[SOGGA] GaZnAg6 in No. 123, neutral H_i, 32-atom supercell, elemental reference states (remark: doubtful: it includes the strain energy of another functional's geometry): energy of formation = 0.52 eV
[LDA] Cd5ZnS3Se3 in P3m1, neutral S-on-Se antisite (site 3 of 3), 36-atom cell, from the pure elements (remark: doubtful: it includes the strain energy of another functional's geometry): energy of formation = -0.21 eV
[LDA] MgZnO2 in P-421m, neutral Mg-on-Zn antisite (site 1 of 2), 32-atom cell, from the pure elements (remark: doubtful: it includes the strain energy of another functional's geometry): energy of formation = -2.08 eV
[r2SCAN+rVV10] NiHf6Se2 in No. 157, neutral H_i, 27-atom supercell, elemental reference states (remark: doubtful: it includes the strain energy of another functional's geometry): energy of formation = -0.27 eV
[SevenNet-l3i5+D3(BJ) (machine-learned potential)] SnAl2CdO6 in No. 164, neutral V_O (next to 3 Al), 30-atom supercell, elemental reference states: energy of formation = 5.95 eV
[HSE06] In2Au3PdCa2 in No. 156, neutral V_Au (next to 1 Au, 4 Ca, 3 In and 3 Pd), 32-atom supercell, elemental reference states (remark: doubtful: it includes the strain energy of another functional's geometry): energy of formation = 1.18 eV
[MS-PBEl] Zn4Ca2GeSi3 in No. 115, neutral V_Zn (site 1 of 3), 30-atom supercell, elemental reference states (remark: doubtful: it includes the strain energy of another functional's geometry): energy of formation = 1.03 eV
[HSE06] Ge3Si2 in No. 15, neutral Ge_Si (next to 4 Ge), supercell size: 50 atoms, chemical potential limit: Ge-rich (remark: doubtful: it includes the strain energy of another functional's geometry): energy of formation = 0.02 eV
[HSE06] Al4In3AuBa2 in No. 115, neutral In_Al (site 2 of 3), 30-atom supercell, elemental reference states (remark: doubtful: it includes the strain energy of another functional's geometry): energy of formation = -0.22 eV
[PET-OMat-S (machine-learned potential)] Sn3TiS4Te4 in No. 8, neutral S_Sn (next to 3 S and 3 Te), 24-atom supercell, elemental reference states (remark: doubtful: the cell, or its vacuum, may be too small for this result): energy of formation = 1.31 eV
[HSE06] La2Ir4CuAs3 in P-4m2, neutral As vacancy (4-fold site), 40-atom cell, from the pure elements (remark: doubtful: it includes the strain energy of another functional's geometry): energy of formation = 3.90 eV
[WC] TlGeVCl6 in P312, neutral Cl vacancy, 27-atom cell, from the pure elements (remark: doubtful: it includes the strain energy of another functional's geometry): energy of formation = 2.43 eV
[PBEsol] MnCuYGe2 in No. 119, neutral Ge_Cu, 25-atom supercell, elemental reference states: energy of formation = 0.77 eV
[r2SCAN] Mo2VNb in No. 225, neutral Mo_Nb, 32-atom supercell, elemental reference states: energy of formation = -0.08 eV
[LDA] Al6In2As3Sb5 in No. 160, neutral V_Sb (site 4 of 5), 48-atom supercell, elemental reference states (remark: doubtful: it includes the strain energy of another functional's geometry): energy of formation = 3.87 eV
[PBEsol] GaRaAs in No. 156, neutral As_Ga, 27-atom supercell, elemental reference states (remark: doubtful): energy of formation = 0.06 eV